Simulation summary

Ba₆Si₂HBr₃ (C2/m); r2SCAN+rVV10; hole effective mass at 5 degrees from the crystallographic a direction: 0.88 m₀; effective mass of holes in the b direction: 1.0 m₀; valence-band hole effective mass at an angle of 5° to the reciprocal axis c*: 11 m₀
NaSmP4O12 (P21/c); r2SCAN; hole effective mass perpendicular to the ab plane: 4.2 m₀; effective mass of holes in the b direction: 11 m₀
TiLiRb₂Cl₆ (C2/m); r2SCAN+U+rVV10; effective mass of holes in the b direction: 34 m₀; valence-band hole effective mass at an angle of 9° to c: 38 m₀
Gd2O2Se (P-3m1); r2SCAN; in-plane (ab) hole effective mass: 0.63 m₀; m*h,∥c: 4.4 m₀
PuCuCs₂Br₆ (C2/m); r2SCAN+rVV10; m*h,∥c: 7.3 m₀
HfSr₂Te₄ (Pbam); r2SCAN+rVV10; effective mass of holes in the b direction: 0.36 m₀; m*h,∥c: 0.45 m₀; hole mass along the a-axis: 0.88 m₀
TaSr₂N₃ (Cmc2₁); r2SCAN; m*h,∥c: 3.2 m₀; hole mass along the a-axis: 3.7 m₀; effective mass of holes in the b direction: 7.7 m₀
C₁₀H₆N₆O₃ (P1̄); r2SCAN+rVV10; hole effective mass at 8 degrees from the crystallographic a direction: 5.8 m₀; mh* (8° from b): 9.5 m₀